Crystal, Space group, Functional, Remark, Result
Ti4MnPt5, Pmmm, r2SCAN, -, mean Bader basin volume (Ti) 9.7 Å³; mean Bader basin volume (Mn) 10.8 Å³; mean Bader basin volume (Pt) 20.6 Å³
La-Rh-Zn-Sn compound La2Rh5Zn2Sn, P4/mbm, r2SCAN, -, colour CIELAB (L*) 77; colour CIELAB (a*) -2; colour CIELAB (b*) 7; colour CIELAB (C*) 8
zirconium phosphide ZrP5, P2_1/m, r2SCAN, -, formation energy -0.47 eV per atom
holmium molybdenum boride HoMoB4, Pbam, HSE06, 4f levels left out, calculated band gap 0.51 eV
Li2Ni(CO3)2, P21/c, r2SCAN+U, -, site moments (Ni) 1.69 μB
cesium thallium aluminum chloride CsTlAl2Cl8, R-3, r2SCAN+rVV10, -, volume 30.1 Å³ per atom
Li-Hf-Rh-Sn compound LiHfRhSn, F-43m, r2SCAN, -, r2SCAN gap without the coupling 1.47 eV
silver tin selenide Ag2SnSe3, Cmc2_1, r2SCAN+rVV10, -, bulk over shear modulus 4.74; longitudinal sound speed 3.30 km/s; transverse sound speed 1.34 km/s; mean sound speed 1.52 km/s; Debye temperature 150 K; minimum lattice thermal conductivity 0.37 W/(m K)